First-principles data

r²SCAN+rVV10 run on amorphous SiO2 with 4.1 OH per nm², etch step (*O)3Si(OH) + HCl(g) → (*O)2SiCl(OH) + *OH (HCl breaking the Si-O back bond), at a site where one Si atom starts bonded to O at 1.59, O at 1.61, O at 1.64, O at 1.65 Å, 1.45 nm² cell (remark: this method missed its lab check on barriers; one patch of a glass that a learned potential made; one site of one small amorphous model; the surface is metastable, as it has a lower form) finished: energy barrier from the adsorbed state = 1.25 eV, TS energy relative to separated reactants = 0.74 eV, reverse barrier = 0.23 eV
HSE06-D3(BJ)//r²SCAN+rVV10 run on H/Si(100)-(2×1) at one H per dimer atom, reaction Si-H* + BuPO3H2 → Si-O2P(OH)Bu* + H2 (BuPO3H2 = butylphosphonic acid), simulation cell cross-section 1.18 nm² (remark: r2SCAN+rVV10 missed its lab check on barriers) finished: reaction barrier from the adsorbed state = 0.91 eV, TS energy relative to separated reactants = 0.11 eV